Calculated properties

Formula	Theory	Shortest bond between an Rh atom of the adsorbate and an Rh atom of the surface [Å]	Shortest C-Rh distance (adsorbate C, surface Rh) [Å]	max. Rh-C bond length (adsorbate) [Å]	C-C bond length of the adsorbed species [Å]	max. C-O bond length (adsorbate) [Å]	Length of the Rh–O bond in the adsorbed state [Å]
Rh(C2H4)(CO)2/Rh(111)	rev-vdW-DF2	2.60	2.02	2.19	1.40	1.24	2.26